Calculated properties

We ran transition-state theory on HSE06-D3(BJ)//r2SCAN+rVV10 on the reaction N-H* + Hf(NMe2)4 → N-Hf(NMe2)3* + HNMe2 (Hf(NMe2)4 = tetrakis(dimethylamido)hafnium) on amorphous Si2N2O with 1.7 NH2, 3.4 OH and 3.4 NH per nm² (1.18 nm² cell, gas at 10 Pa) (remark: r2SCAN+rVV10 missed its lab check on sticking probabilities; crowded by its periodic images; its edge-sharing tetrahedra may be unusually reactive; one patch of a glass that a learned potential made; the adsorbed molecule has a nearly broken bond; the saddle may be that of another motion; the slab has a lower form; with estimated vibrations) and found that its log10 of the site-normalized net reaction rate in s⁻¹ at 150 °C, with competing channels neglected is 1.9, its log10 of the site-normalized net reaction rate in s⁻¹ at 250 °C, with competing channels neglected is -0.2, its log10 of the site-normalized net reaction rate in s⁻¹ at 350 °C, with competing channels neglected is -1.7 and its log10 of the site-normalized net reaction rate in s⁻¹ at 450 °C, with competing channels neglected is -2.7. We ran LDA + Kubo-Greenwood on PBEsol geometries on randomly placed Si atoms on Ni sites in orthorhombic nickel monosilicide (NiSi) [Pnma, orthorhombic] (concentration 24% on the nickel sublattice, 12.0 per 100 sites overall, frozen ions, orientationally averaged) (remark: not checked against measurements; many defects may have changed form on relaxing; a cell changed shape, which a film might not allow) and found that its residual (zero-temperature) resistivity is 81.4 μΩ-cm and its ratio of residual resistivity ρ$_0$ to defect content is 6.8 μΩ cm per % of sites. When a surface Cu atom (bonded to 9 Cu, and to Zr of the adsorbate; 0.3 Å below the adsorbate-free surface's top heavy atom) beside intact adsorbed ZrI4 on bare Cu(111) (coverage 1.14 per nm²) is calculated with r2SCAN on r2SCAN+rVV10 geometries, the ground-state Bader charge of Cu is -0.39 e and the Bader atomic charge q(Cu) in the core-hole final state, hole charge counted is 0.06 e. When the gas-phase ligand exchange IrCl(CO)3 + BH3 → IrH(CO)3 + BH2Cl is calculated with PW6B95-D3(BJ)//ωB97X-D3(BJ) (remark: not checked against measurements), the enthalpy change of the reaction at 298 K is -31.8 kJ mol⁻¹. We ran RPBE//rev-vdW-DF2 on (111)-oriented Al$_3$Sc with Al(CH$_3$CH(CH$_2$)CH$_3$)2Cl adsorbed on its Al/Sc-terminated surface (remark: the same calculation in rev-vdW-DF2 missed its lab check) and found that its binding energy to the surface (negative if bound) is -0.29 eV and its E$_{form}$ using solid Al and CH$_4$, HCl and H$_2$ gases as references is 4.95 eV. When a free-standing θ-Al$_2$O$_3$($\bar{2}$01) slab (C2/m) with 4 cation layers (Miller indices referred to a 11.8 × 2.9 × 5.6 Å cell, clean surface) is calculated with r2SCAN+rVV10 (remark: not checked against measurements; the film left that phase as it relaxed, and what it became depends on the search), the average net cation charge from Bader analysis in cation layer 1 from the surface, mean of both surfaces is 2.49 e and the average net cation charge from Bader analysis in cation layer 2 from the surface, mean of both surfaces is 2.50 e. When an isolated neutral Zn–Nb atom pair (zero of energy at infinitely separated atoms, lowest electronic state obtained) is calculated with scalar-relativistic r2SCAN (remark: not checked against measurements), the potential energy of interaction with the atoms 0.3 Å apart is 7895.5 eV, the potential energy of interaction with the atoms 0.35 Å apart is 5312.8 eV, the potential energy of interaction with the atoms 0.4 Å apart is 3688.7 eV, the potential energy of interaction with the atoms 0.45 Å apart is 2627.7 eV, the potential energy of interaction with the atoms 0.5 Å apart is 1931.2 eV and the potential energy of interaction with the atoms 0.6 Å apart is 1051.5 eV. When acetic acid adsorbed on 4H-SiC(0001), with one OH on each top Si atom (molecularly adsorbed at 1.02 per nm²) is calculated with r2SCAN+rVV10 (remark: an idealized termination), the shortest H···O hydrogen-bond distance in O-H···O, adsorbate as donor is 1.65 angstrom, the maximum change in O–H bond length upon adsorption is 0.029 angstrom, the maximum change in C–O bond length upon adsorption is -0.028 angstrom and the maximum change in C–H bond length upon adsorption is -0.002 angstrom. We ran rev-vdW-DF2//r2SCAN+rVV10 on the reaction HfCpCl3 → C5H4Cl3Hf* + H* (by C-H scission; HfCpCl3 = trichloro(cyclopentadienyl)hafnium) at a full inhibitor layer of acetic acid (bound by AcOH → C2H3O2* + ½ H2; 7.4 per nm²), less one molecule per cell, on W (110), bare (A = 1.48 nm² per cell) (remark: not checked against measurements; from a constrained structure, not a true saddle) and found that its energy of the transition state with respect to the separated reactants is 3.52 eV, its surface reaction barrier starting from the adsorbed state is 3.87 eV and its transition-state energy difference between the inhibited and uninhibited surfaces (inhibited − uninhibited, each at its best site) is 5.97 eV. We ran DD-PBE0 on r2SCAN geometries on an extra Sn atom in organosilicate glass (SiCOH) with CH2 as a quarter of its bridges (charge +1, Fermi level at mid-gap, mean over cells' lowest sites) (remark: not checked against measurements; the glass is a bond-switching model) and found that its solution energy relative to an isolated Sn atom is -0.59 eV. We ran HSE06 on r2SCAN geometries on an O atom (bonded to 4 Zn; 3.02 Å from the defect) at an O vacancy holding one H (charge -1; as H on metal; the missing O was bonded to 1 In and 3 Zn; nearest metals In at 1.4 Å, Zn at 1.8 Å, Zn at 2.1 Å, Zn at 2.7 Å and Zn at 3.3 Å) in a-In-Zn-O (cation ratio In:Zn = 1:3) (remark: such values missed their lab check; a learned potential made the glass; it may ionize in a larger cell; metals trap two of the electrons, and in HSE06 such forms are almost never as stable as charge +1) and found that its C_Q(¹⁷O) is -2.39 MHz. We ran harmonic transition-state theory on RPBE//rev-vdW-DF2 on the reaction Ru(cyclo[CH2CHCHCHCHCH])(cymene)* → Ru(cymene)* + cyclo[CH2CHCHCHCHCH]* on Ru(10-15) (cymene: p-cymene) and found that its log10 k$_{fwd}$ (s⁻¹) at 200 °C is 10.4, its log10 k$_{fwd}$ (s⁻¹) at 300 °C is 10.8, its log10 k$_{fwd}$ (s⁻¹) at 400 °C is 11.2 and its base-10 logarithm of the per-site reverse rate constant in s⁻¹ at 300 °C and unit coverages is 4.0.